Calculated properties

HSE06 hybrid DFT run on Mg2VN3 (111) surface (#15), outermost layer N, subsurface Mg2VN2, from the bulk band edges finished: E_vac − E_CBM = 2.78 eV
HSE06 hybrid DFT run on Ag2RuO2F4 (C2/m), (20-1) surface, ending in 2 F over Ag, from the bulk band edges finished: E_vac − E_CBM = 6.43 eV
HSE06 hybrid DFT run on perovskite YGaO3 (110) surface (#62), outermost layer O, subsurface half a layer of O and Y, from the bulk band edges finished: E_vac − E_CBM = 2.24 eV
HSE06 hybrid DFT run on NaPrTe2 (Fd-3m), (100) surface, ending in NaPrTe2 over NaPrTe2, from the bulk band edges (remark: 4f levels left out) finished: E_vac − E_CBM = 3.54 eV
r2SCAN meta-GGA run on BaLaCuS3 (100) surface (#62), outermost layer S, subsurface S (out of LaS), La (out of LaS) and Cu, from the bulk band edges finished: E_vac − E_CBM = 4.96 eV
HSE06 hybrid DFT run on Sr6TiO8 (100) surface (#225), outermost layer Sr2TiO4, subsurface O, from the bulk band edges finished: E_vac − E_CBM = 0.32 eV
HSE06 hybrid DFT run on lead titanium oxide (001) surface (#11), outermost layer O, subsurface O and Pb, from the bulk band edges finished: E_vac − E_CBM = 1.76 eV
r2SCAN+U run on Co2(SeO3)F2 (Pnma), (001) surface, ending in Se over 2 O (out of O2F2), 2 F (out of O2F2), O and 4 Co, from the bulk band edges finished: E_vac − E_CBM = 3.07 eV
HSE06 hybrid DFT run on LaCoSeO6 (10-10) surface (#149), outermost layer Co, subsurface 2 O, from the bulk band edges finished: E_vac − E_CBM = 3.25 eV
HSE06 hybrid DFT run on Zr2Ni2GaBi (I-42d), (112) surface, ending in GaBi over 2 Ni, from the bulk band edges finished: E_vac − E_CBM = 4.48 eV
r2SCAN meta-GGA run on Sn3(P2O7)2 (P21/c), (11-1) surface, ending in O over SnO, P and SnO, from the bulk band edges finished: E_vac − E_CBM = 3.13 eV
HSE06 hybrid DFT run on trimagnesium dinitride (10-11) surface (#167), outermost layer Mg, subsurface N, Mg and N, from the bulk band edges finished: E_vac − E_CBM = 2.03 eV
r2SCAN+rVV10 run on C6H6CdN10O2S (101) surface (#2), outermost layer 2 O (out of C2H2O2N), subsurface S (out of NS), N (out of NS), N, HN2, C2H2N (out of C2H2O2N) and CHN, from the bulk band edges finished: E_vac − E_CBM = 3.45 eV
HSE06 hybrid DFT run on BiCoSeO6 (10-10) surface (#163), outermost layer half a layer of Bi2O4, subsurface CoSe, from the bulk band edges finished: E_vac − E_CBM = 4.07 eV
r2SCAN meta-GGA run on SrCuAs (P63/mmc), (0001) surface, ending in half a plane of Sr over CuAs, from the bulk band edges (remark: The ionisation energy lies outside the usual range, so it may be wrong) finished: E_vac − E_CBM = 1.60 eV
r2SCAN+rVV10 run on B8 magnesium telluride (10-12) surface, outermost layer Te, subsurface 2 Mg, from the bulk band edges finished: E_vac − E_CBM = 3.76 eV